Calculated properties

the reaction BH2Cl* → BHCl* + H* on Mo(110); harmonic transition-state theory on RPBE//rev-vdW-DF2; log10 of the forward rate coefficient in s⁻¹ at 200 °C: 10.8; log10 of the forward rate coefficient in s⁻¹ at 300 °C: 11.4; log10 of the forward rate coefficient in s⁻¹ at 400 °C: 11.8; base-10 logarithm of the per-site reverse rate constant in s⁻¹ at 300 °C and unit coverages: 9.4; log10 of the reactive sticking probability at 300 °C: 0.0
amorphous SiO<sub>2</sub> (4.1 OH/nm²), etch step (*O)Si(OH)3 + H2O(g) → *OH + Si(OH)4(g) (H2O breaking the last Si-O back bond; once the site has reacted with 1 H2O), site with one Si atom initially bonded to four O atoms (1.61, 1.62, 1.63, 1.64 Å), 1.45 nm² surface cell; ωB97M-V//r2SCAN+rVV10 with a CCSD(T) cluster correction (remark: r2SCAN+rVV10 missed its lab check on barriers; a higher saddle may lie on the way; one patch of a glass that a learned potential made; one site of one small amorphous model; the surface is metastable, as it has a lower form); ΔE‡ relative to the adsorbed state: 1.74 eV; ΔE<sub>TS</sub> (relative to the separated reactants): 1.05 eV; reverse barrier height referenced to the adsorbed products: 1.41 eV; overall barrier height with desorption, max(E<sub>j</sub> − E<sub>i</sub>) for state j after state i: 1.74 eV
amorphous InGaZnO4, O atom (bonded to 2 Ga and 1 Zn; to 1 In, 2 Ga and 1 Zn without the defect; 3.00 Å from the defect) at interstitial H (charge +1; as a hydroxyl; nearest metals Ga at 2.5 Å, In at 2.6 Å, In at 2.7 Å, In at 2.9 Å and Ga at 2.9 Å); r2SCAN meta-GGA (remark: such values missed their lab check; a learned potential made the glass; includes a lasting rearrangement of the glass); ¹⁷O quadrupolar coupling constant C_Q: 4.54 MHz; electric field gradient asymmetry parameter: 0.83
surface-hydroxylated m-HfO<sub>2</sub>(-111) (2.3 OH_t and 2.3 OH_br per nm²), surface Hf atom (bonded to 7 O, and to F of the adsorbate; 1.9 Å below the adsorbate-free surface's top heavy atom) beside intact adsorbed WF6, adsorbed at an areal density of 0.76/nm²; r2SCAN ΔSCF on r2SCAN+rVV10 geometries (remark: its lab check passed, but had no case like this; its calibration, in a metal, may not carry over; less sure for a transition metal in a compound); Hf 4f7/2 XPS peak position on a binding-energy scale zeroed at the adsorbate-free surface's vacuum level and calibrated with one measured line: 21.75 eV